Simulation summary

a germanium dangling bond with three germanium neighbors after hydrogen addition, close to the interface of GeO$_2$ with Ge(001) (0.8 Å into the Ge from interface 1) was studied in HSE (remark: one site in one model; a lower structure may be missing; not checked against measurements), where its energy gained on binding H from an interstitial site 6.3 Å deep in the Ge (positive if bound), with E$_F$ at the Ge valence-band maximum equals 2.04 eV, its binding energy relative to interstitial H at a depth of 6.3 Å in the Ge (positive if bound) with the Fermi level at Ge midgap equals 2.09 eV and its E$_b$ (relative to H_i at 6.3 Å depth in Ge, E$_F$ = E$_C$ of Ge, positive if bound) equals 1.42 eV.